DFT results

Within r2SCAN, an O atom (neighbours Ga at 1.85 Å (which has 4 O), Zn at 2.00 Å (4 O), In at 2.11 Å (5 O)) in amorphous InGaZnO4 of low density (4.75 g/cm³) (defect-free, quenched sample 1) (remark: not checked against measurements; a learned potential made the glass) is found to have an initial-state oxygen 1s core-electron binding energy minus its mean value in the film without defects of -0.09 eV.